Computed values

[HSE06 hybrid DFT] β-trisilicon tetranitride [No. 176], Al_Si-O_i complex, charge 0, spin 1/2, about C1 symmetry, nucleus: N with 2 Si at 1.73 to 1.74 Å and 1 Al at 1.84 Å, 2.33 Å from the atom with the most spin: ¹⁴N isotropic hyperfine coupling constant = 20.2 MHz, ¹⁴N anisotropic hyperfine constant b (A∥ = a + 2b) = 20.3 MHz, quadrupolar coupling constant C_Q for nitrogen-14 = -1.69 MHz, electric field gradient asymmetry parameter = 0.79, integrated spin magnetization in the atom's Voronoi volume = 0.388 electrons, N_s↑ − N_s↓ in the atom's PAW sphere = 0.012 electrons